First-principles data

[PBE] cubic Al2V3C (space group P4132): cell volume per atom = 12.4 Å^3/atom
[MEAM (force field)] face-centered cubic magnesium metal: longitudinal sound velocity vl (polycrystalline) = 5.928 km/s, polycrystalline transverse sound velocity = 3.242 km/s, Debye temperature from elastic constants = 377.4 K [expt.: Mg (P63/mmc): longitudinal speed of sound 5.8 km/s (isotropic material), transverse speed of sound 3.05 km/s (drawn, annealed), Debye temperature 318 K (moderate-temperature value)]
[LDA] Hf2ZrS2Se4, sheet, +1.5% uniaxial strain in its plane, at right angles to a shortest lattice vector (remark: doubtful): ionization energy = 5.94 eV
[HSE06] hexagonal TaNb2N3 (space group P-6m2): calculated band gap Eg = 0.00 eV
[PET-OMat-S (machine-learned potential)] rhombohedral ordered Sn0.5Ge0.5 (space group R-3m), (11-20) in-plane biaxial strain of -3%: cell volume per atom = 29.3 Å^3/atom
[PBE+D3(BJ)] 1T-SnSSe: cell volume per atom = 24.0 Å^3/atom
[PBEsol] hexagonal Mo5Ge3 (space group P63/mcm): theoretical density = 9.663 g/cm³, average nearest-neighbor distance ⟨dNN⟩ = 2.537 Å, lattice parameter along the a axis = 7.372 Å, c lattice constant = 5.094 Å, mean distance between the Mo site and its first-shell neighbors = 2.858 Å
[optB86b-vdW] tetragonal ZrNbN2 (space group P4/mmm), keeping the HfZrN2 lattice (remark: doubtful: the k-mesh, or the interpolation on it, may be too coarse): near-Fermi-level density of states (DOS, window half-width ≈ 0.2 eV) = 0.479 states/eV per atom, mean Fermi speed = 7.693 10⁵ m/s